Simulation summary

1. NaGeSbTe$_{3}$ (10$\bar{1}$1) [No. 156]: r2SCAN+rVV10 surface energy 0.37 J/m²
2. TlCl$_{2}$ (112) [No. 88]: r2SCAN meta-GGA surface energy 0.11 J/m²
3. Sr$_{2}$RuTaO$_{6}$ (31$\bar{1}$) [No. 12]: r2SCAN meta-GGA surface energy 1.42 J/m²
4. Mg3TeSe2 [Cc], (010) surface: r2SCAN+rVV10 surface energy 0.54 J/m²